Computed values

MgY2Sn9 (P4/mmm, no. 123), H_i⁰ center, 24-atom cell, from the pure elements by r2SCAN → E_form 0.7 eV
Ta5Ru6Ni (Immm), neutral Ni-on-Ru antisite (next to 1 Ni, 5 Ru and 7 Ta), 24-atom cell, from the pure elements by HSE06 (remark: doubtful: it includes the strain energy of another functional's geometry) → E_form 0.8 eV
Ga3AlSb4 (Pm, no. 6), V_Sb⁰ center (site 4 of 4), 32-atom cell, from the pure elements by HSE06 (remark: doubtful: it includes the strain energy of another functional's geometry) → E_form 3.8 eV
MgLa2Sn8 (P4/mmm), neutral Sn vacancy (site 2 of 3), 33-atom cell, from the pure elements by PET-OMAD-S (machine-learned potential) → E_form 0.6 eV
Ta5Ru6Cu (Immm, no. 71), H_i⁰ center, 24-atom cell, from the pure elements by PBEsol → E_form 0.3 eV
Ga5Al3N4P4 (R3m, no. 160), Ga_Al⁰ center (next to 3 N and 1 P), 48-atom cell, from the pure elements by PBEsol → E_form 1.1 eV
Fe3RhCo2 (P4/mmm, no. 123), V_Rh⁰ center, 24-atom cell, from the pure elements by r2SCAN → E_form 2.0 eV
LaRu2In2B (P4/mmm, no. 123), V_Ru⁰ center, 24-atom cell, from the pure elements by PBEsol → E_form 1.7 eV
hexagonal ordered Cs₂Rb₀.₅K₀.₅Sb (P6̄m2), neutral potassium-on-rubidium antisite, 32-atom host supercell, chemical potentials taken from the elemental phases by LDA (remark: doubtful: it includes the strain energy of another functional's geometry) → E_form 0.0 eV
In3AlN4 (Pm, no. 6), V_In⁰ center (site 6 of 6), 32-atom cell, from the pure elements by LDA (remark: doubtful: it includes the strain energy of another functional's geometry) → E_form 6.6 eV
YAgS2 (P-421m, no. 113), V_Y⁰ center, 32-atom cell, from the pure elements by MACE-MPA-0+D3(BJ) (machine-learned potential) → E_form 7.7 eV
Ba6AgN (R-3, no. 148), H_i⁰ center, 32-atom cell, from the pure elements by HSE06 (remark: doubtful: it includes the strain energy of another functional's geometry) → E_form -0.7 eV
potassium tetrafluoridobromate(III) (I4/mcm, no. 140), V_F⁰ center, 24-atom cell, from the pure elements by HSE06 (remark: doubtful: it includes the strain energy of another functional's geometry) → E_form 2.4 eV
Ti4C3O (Cmmm, no. 65), V_Ti⁰ center (next to 4 C and 2 O), 32-atom cell, from the pure elements by HSE06 (remark: doubtful: it includes the strain energy of another functional's geometry) → E_form 5.1 eV
Sr2Rh4ZnSn3 (P-4m2, no. 115), Zn_Sn⁰ center (4-fold site), 30-atom cell, from the pure elements by r2SCAN → E_form 0.6 eV
Zr5C4N (C2/m, no. 12), V_C⁰ center (site 2 of 2), 30-atom cell, from the pure elements by r2SCAN → E_form 1.4 eV
Ca2PdAl3 (R-3m, no. 166), Al_Ca⁰ center, 24-atom cell, from the pure elements by r2SCAN → E_form 1.5 eV
MgRuSi4 (Fmmm), neutral Si interstitial, 24-atom cell, from the pure elements by r²SCAN+rVV10 (remark: doubtful: the cell, or its vacuum, may be too small for this result) → E_form 2.2 eV
SrAuAs (P-6m2, no. 187), V_Au⁰ center (site 2 of 2), 36-atom cell, from the pure elements by HSE06 (remark: doubtful: it includes the strain energy of another functional's geometry) → E_form 0.7 eV
Fe5Co2Ni (I4/mmm, no. 139), Ni_Co⁰ center, 32-atom cell, from the pure elements by r2SCAN → E_form 0.6 eV
WTi2SnS8 (C2/m, no. 12), V_Ti⁰ center, 36-atom cell, from the pure elements by r2SCAN → E_form 5.9 eV
VZrCN (R-3m, no. 166), v_C⁰ center, 32-atom cell, from the pure elements by r2SCAN → E_form 0.7 eV
Ta6NbMo (Cmmm), neutral Nb-on-Ta antisite (next to 8 Ta), 32-atom cell, from the pure elements by HSE06 (remark: doubtful: it includes the strain energy of another functional's geometry) → E_form 0.0 eV
Hf3Se4Te2 (C2/m, no. 12), V_Hf⁰ center (next to 6 Se), 27-atom cell, from the pure elements by rVV10 → E_form 5.4 eV